DFT results

We ran r²SCAN+rVV10 on BiThTe [P4/nmm] and found that its total magnetic moment per atom is 0.00 Bohr magnetons per atom.

When InSbS4 [P2/m] is calculated with HSEsol, the total magnetic moment per atom is 0.00 Bohr magnetons per atom.

We ran DFT-r2SCAN on Y4BS3 [Cmmm] and found that its total magnetic moment per atom is 0.00 Bohr magnetons per atom.

We ran DFT-r2SCAN on CsCl-type LaIn [Pm-3m] and found that its total magnetic moment per atom is 0.00 Bohr magnetons per atom.

When Cu2MgO3 [Cmmm] is calculated with r²SCAN+U, the total magnetic moment per atom is 0.00 Bohr magnetons per atom.

We ran r²SCAN+rVV10 on La4Sb3S [P2/c] and found that its total magnetic moment per atom is 0.00 Bohr magnetons per atom.

When TbAl4 [Imma] is calculated with DFT-r2SCAN (remark: 4f moments left out), the total magnetic moment per atom is 0.00 Bohr magnetons per atom.

When Th2BI2 [R-3m] is calculated with r²SCAN+rVV10, the total magnetic moment per atom is 0.00 Bohr magnetons per atom.